* AbA-BaB-stacked antiparallel bilayer with MoSe$_2$ on top of WSe$_2$, sites lettered from the bottom, anions in capitals, strained to a common lattice, in an applied vertical field D/ε0, positive upward, atoms held fixed, steps are vacuum above minus below, without the applied field's own drop: rev-vdW-DF2 (remark: not checked against measurements) potential step under an external out-of-plane electric field of 2 V/nm 2230.6 mV
* alpha-quartz silicon(IV) oxide (space group P3$_2$21), boron atom occupying a silicon lattice site complexed with a carbon atom occupying an oxygen lattice site, charge -1, spin 1, about C1 symmetry, nucleus: O with 2 Si at 1.60 to 1.64 Å, 2.84 Å from the atom with the most spin: HSE06 ¹⁷O A-tensor eigenvalue of smallest magnitude -1.13 MHz, intermediate-magnitude principal value of the ¹⁷O hyperfine tensor -2.11 MHz, principal component of A(¹⁷O) with the largest absolute value -7.83 MHz, core-polarisation term of the isotropic ¹⁷O HFCC 1.83 MHz
* an O vacancy near the interface of Al2SiO5 on GaN(0001), 5.0 Å into the amorphous Al2SiO5 from interface 1, the Ga face, (0001), of GaN against Al2SiO5, total charge +1, reaction: H in the O vacancy → the vacancy + H on a nearby anion: r2SCAN (remark: one path at one site in one model; the products have a lower arrangement; not checked against measurements) reverse energy barrier 0.39 eV, total-energy change from initial to final state 2.09 eV
* Si(OH)$_3$-OSi(OH)$_3$ cluster model of SiO$_2$ at the third transition state of silicon–oxygen bond scission by OH⁻ in water, 6 further explicit waters, etchant at 1 mol/L, associative path; at this point: Si-O breaks: ωB97M-V/SMD//B3LYP-D4 Si(central)–O(leaving) Wiberg index 0.23, IAO atomic charge at the Si centre 1.89 e, IAO partial charge of the leaving oxygen atom -1.06 e
* amorphous Ga-Zn oxide (Ga:Zn = 1:5), Zn atom (neighbours O at 1.90, 1.98, 1.99 and 2.09 Å; nearest metal Zn at 2.66 Å; 2.4 Å from the defect) at interstitial H (charge 0; as H on metal; nearest metals Zn at 1.7 Å, Zn at 1.8 Å, Zn at 2.4 Å, Zn at 2.7 Å and Zn at 3.4 Å): HSE06 on r2SCAN geometries (remark: a learned potential made the glass; the structure isn't a minimum in HSE06; the isotropic part lacks core polarization; this form is never the stable one in HSE06) isotropic ⁶⁷Zn hyperfine coupling constant -15.3 MHz, smallest-magnitude principal value of the ⁶⁷Zn hyperfine tensor -14.8 MHz, intermediate-magnitude principal value of the ⁶⁷Zn hyperfine tensor -15.4 MHz, zinc-67 principal hyperfine parameter A of largest magnitude -15.6 MHz
* isolated system of one neutral helium atom and one neutral lanthanum atom, zero of energy at infinitely separated atoms, lowest electronic state obtained: scalar-relativistic Hartree-Fock (remark: not checked against measurements) E$_{int}$ at R = 2.4 Å 0.329 eV, E$_{int}$ at R = 2.6 Å 0.226 eV, E$_{int}$ at R = 2.8 Å 0.168 eV, E$_{int}$ at R = 3 Å 0.129 eV, E$_{int}$ at R = 3.25 Å 0.093 eV
* O vacancy near the amorphous HfO$_2$/amorphous Al$_2$O$_3$ interface, 0.9 Å into the amorphous Al2O3 from interface 1, total charge +2, reaction: H in the O vacancy + H on a nearby anion → the vacancy + H2: HISS (remark: one path at one site in one model; the reactants have a lower arrangement; not checked against measurements) energy barrier from the initial state to the transition state 0.19 eV, total-energy change from initial to final state -2.06 eV
* non-crystalline In-Zn oxide of metal composition In:Zn = 1:3, Zn atom (bonded to 4 O; 3.23 Å from the defect) at interstitial H (charge -1; as a hydroxyl; nearest metals Zn at 2.3 Å, Zn at 2.4 Å, In at 2.7 Å, Zn at 2.7 Å and Zn at 2.8 Å): r2SCAN (remark: not checked against measurements; a learned potential made the glass; it may ionize in a larger cell; metals trap two of the electrons, and in HSE06 such forms are almost never as stable as charge +1; without the cell's charged background, about 0.2 eV higher per unit of positive charge; with the core hole its sign may differ) Zn 1s XPS binding energy shift (initial-state approximation) referenced to the mean of all Zn sites in the defect-free film 0.12 eV, initial-state zinc 1s core-electron binding energy minus that of the same atom without the defect 0.03 eV
* amorphous In-Ga-Zn-O (In:Ga:Zn = 5:1:3), In atom (bonded to 6 O at 2.06 to 2.37 Å), pristine, quenched model 3: r2SCAN with semicore states (remark: such values missed their lab check, which had only other elements; a learned potential made the glass) ¹¹⁵In quadrupolar coupling constant C_Q 262 MHz
* monoclinic ordered Hf$_{0.5}$Zr$_{0.5}$O$_2$ (space group Pc), tungsten diffusing interstitially, an ordered alloy, path: the lowest for long-range travel along one line, charge +2: r2SCAN (remark: a rival form or path lies close; a doubtful electronic state; not checked against measurements) diffusion barrier at -1.5% volume change under isotropic (hydrostatic) strain 2.932 eV, diffusion barrier at +1.5% volume change under isotropic (hydrostatic) strain 3.077 eV, diffusion barrier at -2% equibiaxial strain in the (001) plane 2.553 eV, diffusion barrier at +2% equibiaxial strain in the (001) plane 3.364 eV, migration energy at -1% strain under uniaxial stress along [100] 3.008 eV, migration energy at +1% strain under uniaxial stress along [100] 3.021 eV
* reaction Rh(cod)Cp(g) + 69/2 H2O2(g) → Rh(s) + 13 CO2(g) + 43 H2O(g), cod: 1,5-cyclooctadiene: CCSD(T) with measured sublimation enthalpies ΔH(298 K) of reaction -114.70 eV
* amorphous InGaZnO$_4$ (a-InGaZnO$_4$), O atom (bonded to 1 In and 2 Ga; 3.07 Å from the defect) at an O vacancy (charge +2; the missing O was bonded to 2 In and 1 Ga; nearest metals In at 2.3 Å, In at 2.5 Å, Ga at 3.0 Å, In at 3.2 Å and Ga at 3.4 Å): LAK on r2SCAN geometries (remark: such values missed their lab check; a learned potential made the glass) ¹⁷O QCC (C_Q) 5.28 MHz